Simulation summary

At the r²SCAN level, RbLiO6 (space group C2/m) shows an average nearest-neighbor distance at the 14-coordinate Li site of 2.717 Å.